Within r2SCAN, a complex of a Ge-for-Si substitution and a Si antisite on the N site in β-N4Si3 (P6_3/m) (charge +3, Cs symmetry, local vibrational mode: the 2nd highest of 4, mostly of atoms other than the defect's Si, in a phonon gap) (remark: its lab check passed, but had no case like this) is found to have a change in harmonic wavenumber when the defect's silicon-28 atom is replaced by silicon-30 of -1.1 cm⁻¹.
Within HSE06-D3(BJ)//r2SCAN+rVV10, the etch step (*Ge)2(*SiCl)GeCl + HCl(g) → (*Ge)(*SiCl)GeCl2 + *GeH (HCl breaking the Ge-Ge back bond) on Cl-terminated Si0.5Ge0.5(100)-(2×1) with one Cl per dimer atom (at the Ge that starts bonded to Cl at 2.16, Ge at 2.44, Ge at 2.45 and Si at 2.47 Å, whose 2.45 Å bond breaks, 1.22 nm² cell) (remark: its k-points omit Γ, so the gap may be too wide; one random arrangement of the alloy) is found to have a calculated initial thin-slab band gap including surface states of 1.89 eV, an E_HOMO (slab, before reaction, vs. vacuum) of -6.60 eV, an E_LUMO (slab, before reaction, vs. vacuum) of -4.71 eV, a calculated HOMO–LUMO gap of the thin slab at the transition state, including surface states of 1.50 eV and a calculated electronic band gap of the product-adsorbed thin slab, with surface states included of 1.97 eV.
Within a collision-limit estimate on ωB97M(2)//PBE0-D3(BJ), the gas-phase reaction BCl2(NH2) → BCl(NH2) + Cl (remark: not checked against measurements) is found to have a log10 of the upper-bound first-order rate constant (s⁻¹) in the high-pressure limit at 200 °C of -38.6, a log10 of the upper-bound first-order rate constant (s⁻¹) in the high-pressure limit at 300 °C of -28.8 and a log10 of the upper-bound first-order rate constant (s⁻¹) in the high-pressure limit at 400 °C of -22.0.
Within ωB97X-D3(BJ), gaseous LaCl3(C2H4)⁻ (doublet, anion of: trichloro(ethylene)lanthanum) is found to have a center-to-ligand d_min(La–Cl) of 2.686 Å, a longest La(center)–Cl(ligand) distance of 2.700 Å, a center-to-ligand d_min(La–C) of 2.665 Å, a longest La(center)–C(ligand) distance of 2.678 Å, a smallest C2H4-La-Cl angle of 105 degrees and a largest C2H4-La-Cl angle of 108 degrees.